Calculations on the etch step (*Si)SiBr3 + Br2(g) → *SiBr + SiBr4(g) (Br2 breaking the last Si-Si back bond; once the site has reacted with 2 HBr) on (2×1)-reconstructed Si(100) surface with each dimer atom capped by a single H (simulation cell of 1.18 nm²) with r2SCAN+rVV10 (remark: may include the relief of strain in an etched pit) yield a r(Si–Br) (newly formed bond, product) of 2.29 Å.